Calculated properties

Within DFT-r2SCAN, sillenite Bi₁₂SiO₂₀ is found to have a magnetic moment per atom of 0.00 Bohr magnetons per atom. tetragonal Ti₂CuSb₃ (#115) was studied in r2SCAN+rVV10 (remark: with most of the surface rearranged), where its elongation of the equilibrium morphology equals 1.03, its flatness of the Wulff construction equals 1, its dominant facet family's share of the equilibrium crystal shape (ECS) area equals 63 %, its area-weighted mean surface energy from the Wulff construction equals 0.91 J m-2, its nanoparticle formation energy (size 5 nm) equals -0.192 eV per atom and its sphericity (Wulff construction) equals 0.85. Within r2SCAN+rVV10, MnSI (Pmmn) is found to have a bulk modulus K of 27 GPa. Within r2SCAN+rVV10, orthorhombic CaRhIn (#62) is found to have a magnetic moment per atom of 0.00 Bohr magnetons per atom. Within DFT-r2SCAN, K2CrO3 (C2/c) is found to have a shear modulus G of 28 GPa and an elastic modulus of 73 GPa. hexagonal SrIn₂Bi₂ (#194) was studied in r2SCAN+rVV10, where its shear modulus G equals 20 GPa and its elastic modulus equals 51 GPa. tetragonal MnBe₁₆Sn₇Ge₈As₃₂ (#81) was studied in DFT-r2SCAN, where its atomic volume equals 20.9 A^3/atom. a (1 1 1)-oriented fluorite-type LuH₂ surface (slab: large) was studied in DFT-r2SCAN, where its E_ads of OH (r2SCAN) equals -1.59 eV, its E_ads of OOH (r2SCAN) equals 2.38 eV and its adsorption energy of OH relative to that of OOH at the r²SCAN level equals -3.964 eV.